Q: What does r²SCAN give for TaTi7N4 (Imma) (middle pair)?
A: The shortest Ta···Ta pair distance d_min is 3.544 angstrom.